DFT results

formula, space group, functional, result
hexagonal BeHfSi, P63/mmc, PET-OMAD-S (machine-learned potential), C44 134.2 GPa; VRH Poisson's ratio 0.168; polycrystalline longitudinal elastic wave velocity vl 5.982 km s⁻¹; vt (polycrystal) 3.779 km s⁻¹; Debye temperature (elastic) 515.7 K
trigonal YScInN3, P3m1, GGA-PBEsol, static εr 45.6